DFT results

formula, system, theory, remark, lg(k_fwd/s⁻¹) at 200 °C, lg(k_fwd/s⁻¹) at 300 °C, lg(k_fwd/s⁻¹) at 400 °C
SiH2Cl2* dissociation to SiHCl2* + H* on the (110) face of Si-terminated Mo3Si carrying 3.7 PF3 per nm², supercell area of 1.35 nm², harmonic transition-state theory on r2SCAN+rVV10//rev-vdW-DF2, "the same calculation in rev-vdW-DF2 missed its lab check on clean surfaces' barriers; the layer rearranges into a higher form than its reference, and a lower one may exist; an adsorbed state may be short-lived", 12.0, 12.3, 12.4